DFT results

1. Ba3In2O5ClF (space group I4mm, No. 107): r2SCAN meta-GGA magnetic moment 0.00 μB/atom
2. NdFeRu (space group Imma, No. 74): r2SCAN+rVV10 (remark: 4f moments left out; the magnetic order is undecided) magnetic moment 0.95 μB/atom
3. WSb2O6 (space group P-1, No. 2): r2SCAN meta-GGA magnetic moment 0.00 μB/atom
4. ErInF6 (space group Fm-3m, No. 225): r2SCAN+rVV10 (remark: 4f moments left out) magnetic moment 0.00 μB/atom